When Sc_{Hf} in HfNb₂Mo [F-43m] (1 in 8) is calculated with HSE06 hybrid DFT (remark: doubtful: it includes the strain energy of another functional's geometry), the substitution energy E_sub is 0.56 eV.
We ran AM05 on C substituting for Ge in GeSi5 [P2] (1 in 8) (remark: doubtful: it includes the strain energy of another functional's geometry) and found that its substitution energy E_sub is 1.22 eV.